## Pt<sub>2</sub>SSe<sub>3</sub> (P2/m, No. 10)
PBE+D3(BJ) results
volume: 19 Å³ per atom

## HfTiSi<sub>2</sub> (P2<sub>1</sub>/m, No. 11), Sc atom occupying a Hf lattice site, (001) biaxial strain ε<sub>∥</sub> = -0.8% (ordered-cell indexing), 12.5% Sc
SCAN results
density of states within about 0.4 eV of the Fermi level: 0.337 states/eV per atom